Computed values

Formula	Space group	Case	Theory	Remark	Result
PdGa3	Cmcm	(100) surface, 8.5 Å film	optB88-vdW	-	vacuum work function 4.16 eV
tetragonal Ag5InZn	P4/mmm, #123	neutral native In interstitial, 28-atom simulation cell	r2SCAN+SOC	-	D(E) averaged from about 0.4 eV below to about 0.4 eV above EF 0.283 states/eV per atom
tetragonal Ga3Rh	P42/mnm, #136	(100) face, thickness t = 12.9 Å	DFT-PBEsol	-	surface energy 1.54 J/m²
monoclinic Ag2AlTe3	Cc, #9	Sb incorporated on the Te sublattice (site 3 of 3), 1 out of 18	WC	doubtful: it includes the strain energy of another functional's geometry	substitution energy 0.20 eV
FeRh4Si2	R-3m	(10-11) surface, 6.9 Å film	rMS-RPBEl	-	total magnetic moment per atom 0.63 μ_B/atom
monoclinic Co2CrFe	C2/m, #12	-	MEAM (force field)	-	bulk modulus 204 GPa
monoclinic Cu2GeO4	C2/c, #15	S incorporated on the O sublattice, 1 out of 16	DFT-PBEsol	doubtful: it relaxed to a cell whose proportions differ from the given one's by over 8%	substitution energy 2.22 eV
tetragonal LiNaO4Se	I-4, #82	(100) face, thickness t = 13.2 Å	HSEsol	-	calculated smallest direct gap 5.798 eV
CdSnGe2O6	C2/c	(001) surface, 10.5 Å film	DFT (LDA)	-	EA 4.42 eV
monoclinic Bi2MgO4	C2/m, #12	S incorporated on the O sublattice (next to 1 Bi and 2 Mg), 1 out of 16	DFT-PBEsol	-	calculated largest energy gap near the Fermi level 1.646 eV; calculated energy gap between occupied and unoccupied states 1.646 eV
tetragonal Hf2Sn	I4/mcm, #140	(100) face, thickness t = 13.6 Å	DFT (LDA)	-	vacuum work function 3.39 eV
NaCl-type erbium monosulfide	-	-	DFT-HSE06	not the ground state	total magnetic moment per atom 1.20 μ_B/atom
orthorhombic CaO5V2	Pmmn, #59	-	BEEF-vdW	-	maximum local spin moment 0.939 μB
IrNi5Zn6	Cmmm	-	DFT-HSE06	-	D(E) averaged from about 0.4 eV below to about 0.4 eV above EF 0.264 states/eV per atom
orthorhombic Al8AsP6Sb	Amm2, #38	neutral native Sb interstitial, 32-atom simulation cell	DFT-PBEsol	doubtful: the cell, or its vacuum, may be too small for this result	calculated largest energy gap near the Fermi level 0.334 eV
orthorhombic Cd3Mg3O8Zn2	Amm2, #38	neutral Zn-on-Mg antisite (site 3 of 3), 32-site supercell, all Δμ = 0 relative to the elemental phases	PET-OMat-S (machine-learned potential)	-	formation enthalpy 2.70 eV